First-principles data

elemental tantalum (Ta) (P42/mnm), H interstitial defect, in equilibrium with H2 at 1 bar, compound phases excluded by RPBE on rescaled r2SCAN geometries → log10 of the solubility in H atoms per host atom (800 °C) -2.1